Simulation summary

Compound & Case & Theory & Remark & Vertical ionisation energy (VIE) [eV] & VEA [eV] & Adiabatic electron affinity EA_ad [eV] & Anion vertical detachment energy [eV] \\
\hline
gaseous CrCp(CO)(NO) & name: carbonyl(cyclopentadienyl)(nitrosyl)chromium & ωB97M-V//ωB97X-D3(BJ) & not checked against measurements; spin-contaminated & 7.38 & 0.73 & 1.01 & 1.29 \\